At the DFT (PBEsol) level, a (100)-oriented perovskite CaNbO3 surface shows a specific surface energy of 1.4 J/m^2.